Computed values

| Formula | Case | Method | Remark | Distance from Cu to its nearest atom [Å] |
|---|---|---|---|---|
| interstitial Cu atom in fluorinated silicate glass (SiOF) containing 7% F | in the -1 charge state, mean over the most stable site of each cell | r2SCAN meta-GGA | this method missed its lab check; the glass is a bond-switching model | 1.93 |
| added Cu atom in a-CaMgSi2O6 | in the 0 charge state, mean over the most stable site of each cell | r2SCAN meta-GGA | this method missed its lab check; a learned potential made the glass | 1.96 |